First-principles data

polar o-HfO$_2$ with 6.25% of the cations replaced by In and 1.56% of the O sites left vacant as compensation, (001) film, equibiaxial strain -2%, one SQS realization, cell contents Hf$_{30}$In$_2$O$_{63}$ / r2SCAN+rVV10 / Born effective charge Z* of In (average): 3.60 e / Born effective charge Z* of Hf (average): 5.18 e / Born effective charge Z* of O (average): -2.58 e